{"compound": "OH-terminated α-cristobalite SiO2(101) bearing 4.9 single Si–OH groups per square nanometer", "system": "C atom (in a molecule with no bond to the surface; bonded to H, 2 C and Ir; one of 8 alike) of intact adsorbed (1,3-cyclohexadiene)(methylcyclopentadienyl)iridium, coverage 0.61 per nm²", "method": "r2SCAN ΔSCF on r2SCAN+rVV10 geometries", "remark": "its lab check passed, but had no case like this", "core-level C 1s binding energy (from the vacuum level of the adsorbate-free surface, calibrated to one measured line) [eV]": 289.92}
{"compound": "amorphous HfO2 with a surface OH density of 6.7 nm⁻²", "system": "C atom (in C2H6ClSi; bonded to 3 H and Si; one of 2 alike) of reacted SiMe2Cl2 (split into C2H6ClSi (on O) and Cl (on Hf)), coverage 0.84 per nm²", "method": "HSE06 ΔSCF on r2SCAN+rVV10 geometries", "remark": "its lab check passed, but had no case like this; one small patch, and a learned potential made the glass; other products may be lower", "core-level C 1s binding energy (from the vacuum level of the adsorbate-free surface, calibrated to one measured line) [eV]": 288.87}
{"compound": "bare Mo(110)", "system": "C atom (bonded to 3 H and Pt, and to Mo of the surface; one of 2 alike) of intact adsorbed Pt(MeCp)Me3, coverage 0.89 per nm²", "method": "r2SCAN ΔSCF on r2SCAN+rVV10 geometries", "remark": "its lab check passed, but had no case like this; partly dissociated, with a bond stretched by over 18%", "core-level C 1s binding energy (from the Fermi level, calibrated to one measured line) [eV]": 284.01}
{"compound": "clean Pt(111) surface", "system": "C atom (in CH3; bonded to 3 H, and to Pt of the surface) of the adsorbed product of the step OMe* → O* + CH3* (earlier: OMe is adsorbed alone), coverage 0.94 per nm²", "method": "r2SCAN ΔSCF on r2SCAN+rVV10 geometries", "remark": "the program warned about the relaxation's electronic state; the product may have lower forms", "core-level C 1s binding energy (from the Fermi level, calibrated to one measured line) [eV]": 282.98}
{"compound": "bare a-Al2O3 surface", "system": "C atom (bonded to 2 C and N) of intact adsorbed aniline, coverage 0.90 per nm²", "method": "HSE06 ΔSCF on r2SCAN+rVV10 geometries", "remark": "one small patch, and a learned potential made the glass", "core-level C 1s binding energy (from the vacuum level of the adsorbate-free surface, calibrated to one measured line) [eV]": 292.23}
{"compound": "clean C54-TiSi2(001)", "system": "C atom (bonded to 3 H and C; 2.7 Å above the adsorbate-free surface's top heavy atom) of intact adsorbed W(NtBu)2(NMe2)2, coverage 0.64 per nm²", "method": "PBEsol ΔSCF on r2SCAN+rVV10 geometries", "remark": "its lab check passed, but had no case like this; the thin slab distorts; the surface is metastable, as it has a lower form; partly dissociated, with a bond stretched by over 18%; a bond of the surface opens", "core-level C 1s binding energy (from the Fermi level, calibrated to one measured line) [eV]": 284.91}
{"compound": "Si0.5Ge0.5(100) with Si–OH and Ge–H on every dimer, alternating sides along the dimer row", "system": "C atom (in C5H2F6O2; bonded to H and 2 C) of reacted hexafluoroacetylacetone (enol) (inserted into a surface Ge-Si bond), coverage 0.82 per nm²", "method": "HSE06 ΔSCF on r2SCAN+rVV10 geometries", "remark": "its lab check passed, but had no case like this; one random arrangement of the alloy; other products may be lower", "core-level C 1s binding energy (from the vacuum level of the adsorbate-free surface, calibrated to one measured line) [eV]": 289.06}
{"compound": "clean Cu(100) surface", "system": "C atom (bonded to O and Mo, and to 2 Cu of the surface; one of 2 alike) of intact adsorbed Mo(CO)6, coverage 0.99 per nm²", "method": "RPBE ΔSCF on r2SCAN+rVV10 geometries", "remark": "its lab check passed, but had no case like this; at best metastable, as a reacted form is lower", "core-level C 1s binding energy (from the Fermi level, calibrated to one measured line) [eV]": 285.31}
{"compound": "fluorinated wurtzite ZnO(10-10) with 11.9 F per nm²", "system": "C atom (bonded to H and 2 O) of intact adsorbed HCOOH, coverage 0.75 per nm²", "method": "PBEsol ΔSCF on r2SCAN+rVV10 geometries", "remark": "its lab check passed, but had no case like this; the surface is metastable, as it has a lower form; at best metastable, as a reacted form is lower; less sure, as electrons probably drifted into a level that the hole pulls down", "core-level C 1s binding energy (from the vacuum level of the adsorbate-free surface, calibrated to one measured line) [eV]": 295.34}
{"compound": "(0001) face of beta-Si3N4 bearing 6.0 OH and 6.0 NH species per square nanometre", "system": "C atom (bonded to 3 H and C; 2.7 Å above the adsorbate-free surface's top heavy atom) of intact adsorbed GaEt3, coverage 0.67 per nm²", "method": "HSE06 ΔSCF on r2SCAN+rVV10 geometries", "remark": "its lab check passed, but had no case like this; the surface is metastable, as it has a lower form", "core-level C 1s binding energy (from the vacuum level of the adsorbate-free surface, calibrated to one measured line) [eV]": 289.30}
{"compound": "Si(100)-(2×1), with one Cl on each dimer atom", "system": "C atom (in CH2O; bonded to 2 H and O, and to Si of the surface) of reacted HCHO (inserted into a surface Si-Si bond), coverage 0.85 per nm²", "method": "HSE06 ΔSCF on r2SCAN+rVV10 geometries", "remark": "other products may be lower", "core-level C 1s binding energy (from the vacuum level of the adsorbate-free surface, calibrated to one measured line) [eV]": 291.00}
{"compound": "bare AlN(10-10) surface", "system": "C atom (bonded to 3 H and N; one of 2 alike) of intact adsorbed SiH3(NMe2), coverage 1.08 per nm²", "method": "HSE06 ΔSCF on r2SCAN+rVV10 geometries", "remark": "its lab check passed, but had no case like this; at best metastable, as a reacted form is lower", "core-level C 1s binding energy (from the vacuum level of the adsorbate-free surface, calibrated to one measured line) [eV]": 290.33}
{"compound": "bare m-ZrO2(-111) surface", "system": "C atom (bonded to 3 F and C) of intact adsorbed CF3COOH, coverage 0.75 per nm²", "method": "HSE06 ΔSCF on r2SCAN+rVV10 geometries", "remark": "its lab check passed, but had no case like this; at best metastable, as a reacted form is lower; a bond of the surface opens", "core-level C 1s binding energy (from the vacuum level of the adsorbate-free surface, calibrated to one measured line) [eV]": 297.14}
{"compound": "1 ML H(fcc)/Ru(0001)", "system": "C atom (in a molecule with no bond to the surface; bonded to 2 H, C and S) of intact adsorbed HexSH, coverage 0.99 per nm²", "method": "RPBE ΔSCF on r2SCAN+rVV10 geometries", "remark": "its lab check passed, but had no case like this", "core-level C 1s binding energy (from the Fermi level, calibrated to one measured line) [eV]": 285.09}
{"compound": "hydroxylated (001) face of anatase-phase TiO2 bearing 4.7 terminal OH groups per square nanometer", "system": "C atom (in C12H21O2Ti; bonded to 3 H and C; one of 5 alike) of the adsorbed product of the step O-H* + Ti(C5Me5)(OMe)3 → O-Ti(C5Me5)(OMe)2* + MeOH, coverage 0.78 per nm²", "method": "HSE06 ΔSCF on r2SCAN+rVV10 geometries", "remark": "its lab check passed, but had no case like this; the real surface's full reconstruction is left out; the product may have lower forms", "core-level C 1s binding energy (from the vacuum level of the adsorbate-free surface, calibrated to one measured line) [eV]": 290.57}
{"compound": "clean W(110) surface", "system": "C atom (in C4H10O2P; bonded to 2 H, C and P) of reacted BuPO3H2 (split into C4H10O2P (on W) and OH (on W)), coverage 0.67 per nm²", "method": "PBEsol ΔSCF on r2SCAN+rVV10 geometries", "remark": "its lab check passed, but had no case like this; other products may be lower", "core-level C 1s binding energy (from the Fermi level, calibrated to one measured line) [eV]": 284.87}